Computed values

At the DFT-r2SCAN level, Ce1 Ni1 in Cmcm (under uniaxial strain of -0.5% in the [010] direction) shows a longest distance from Ce to its first shell of neighbours of 3.091 Å.